First-principles data

Compound	Symmetry	Functional	Remark	Total energy with respect to the NaCl-type structure [meV per atom]
NpN	P63mc	r²SCAN+SOC	doubtful: it includes the strain energy of another functional's geometry	117.7
wurtzite ZnSe	P6$_{3}$mc	rSCAN	doubtful: it includes the strain energy of another functional's geometry	-330.2
BiTe	P63/mmc	r²SCAN+D3(BJ)	doubtful: it includes the strain energy of another functional's geometry	56.27
α-GeS	-	rev-vdW-DF2	-	-36.80